formula; space group; method; ΔE_f [eV per atom]
YSbO₄; P2/c; LDA; -2.71
Mn₆P₂Se₃; R3m; r2SCAN+rVV10; -0.74
NaMn₂Mo₂O₁₀H₃; C2/m; r2SCAN+rVV10; -1.91
MgMnS₂ (magnesium manganese sulfide); Pbcn; r²SCAN; -1.35
CuCoF₆ (copper cobalt fluoride); P1̄; r2SCAN+U; -1.90
Mn2VF6; P-31m; r2SCAN+U; -2.93
La4Cu3IrO12; P-1; r²SCAN; -2.29
Mg₃CrN₄ (magnesium chromium nitride); Pnma; r²SCAN; -0.85